| Crystal | Symmetry | Theory | Lowest plasma frequency of any direction [eV] | Highest plasma frequency of any direction [eV] | Plasma frequency along a [eV] | Plasma frequency along b [eV] | Plasma frequency along c [eV] | Root-mean-square Fermi velocity [10⁵ m/s] |
|---|---|---|---|---|---|---|---|---|
| PdSbTe | P2₁3 | r²SCAN | 3.71 | 3.71 | 3.71 | 3.71 | 3.71 | 5.47 |
| ThAlSi₂ | P3̄m1 | r²SCAN | 2.29 | 4.68 | 4.68 | 4.68 | 2.29 | 5.75 |
| BaZnGe | P63/mmc | r²SCAN | 1.06 | 2.12 | 2.12 | 2.12 | 1.06 | 4.67 |
| ZrZn | Pm3̄m | r²SCAN | 1.87 | 1.87 | 1.87 | 1.87 | 1.87 | 4.07 |